First-principles data

Ta2BSe2 (P-3m1) was studied in PBE, where its theoretical Eg equals 0.00 eV.
ordered Sn0.25Ge0.75Te (R3m) was studied in r²SCAN+rVV10, where its total magnetic moment per atom equals 0.00 μ_B/atom.
Within r2SCAN, Na2CuAs (Cmcm) is found to have a high-frequency dielectric constant ε∞ of 9.31, a wavenumber of the lowest optical phonon at the Γ point of 97 cm^-1 and a highest optical phonon frequency for q → 0 including the nonanalytic term of 306 cm^-1.
AcVO4 (I4_1/amd) was studied in HSE06, where its theoretical Eg equals 4.67 eV.
Au2SbP2 (C2/m) was studied in r2SCAN, where its formation energy from the elements equals -0.14 eV per atom.
Within r2SCAN, BeTiO3 (Pmc2_1) (remark: without LO-TO splitting) is found to have an ω_max(Γ) of 967 cm^-1.
Sr2(BH4)I3 (Pm) was studied in LDA, where its V/N equals 23.7 Å³ per atom.
Within r²SCAN+rVV10, HfTiSeS5 (Pm) is found to have a theoretical Eg^dir of 0.72 eV and a theoretical band-gap energy (incl. SOC) of 0.66 eV.
Within LDA, Sc2B (R-3m) is found to have a total magnetic moment per atom of 0.00 μ_B/atom.
Within HSE06, NaLiW2N2F8 (C2) is found to have a theoretical Eg^dir of 4.30 eV.
Within HSE06, (HF)4(ClF) (P1) is found to have a theoretical Eg^dir of 4.47 eV.
Experiment gives NbOCl3 (P42/mnm) a formation enthalpy of -879.5 kJ/mol (298 K). Within r2SCAN, NbOCl3 (Ama2) is found to have a formation energy from the elements of -1.89 eV per atom.
TlVO3 (Cm) was studied in r²SCAN+rVV10, where its min. optical phonon freq. equals 85 cm^-1 and its highest optical phonon frequency for q → 0 including the nonanalytic term equals 983 cm^-1.
Within r2SCAN, Cs2LiTlF6 (Fm-3m) is found to have a total magnetic moment per atom of 0.00 μ_B/atom.
NaZn2ScS4 (P3m1) was studied in r2SCAN, where its total magnetic moment per atom equals 0.00 μ_B/atom.
YbPb2 (Cmmm) was studied in r2SCAN, where its mass density equals 11.34 g/cm³, its signed distance to the hull of all other phases (positive above) equals 22 meV/atom, its cohesive energy of the solid equals 3.02 eV per atom and its electronic DOS g(EF) equals 0.62 per eV per atom.